Calculated properties

Calculations on RhTe2S6 (space group C2/m) with r2SCAN+rVV10 yield an electrons per atom (filled shells, Rh 4d) of 7.8, a band centre from the Fermi level (filled shells, Rh 4d) of -2.97 eV, an electrons per atom (filled shells, Te 5s) of 1.9, a band centre from the Fermi level (filled shells, Te 5s) of -11.96 eV, an electrons per atom (filled shells, Te 5p) of 3.1 and an electrons per atom (filled shells, S 3p) of 4.4. Calculations on HfOsSi (space group P-62m) with r2SCAN yield a formation energy of -0.9 eV/atom.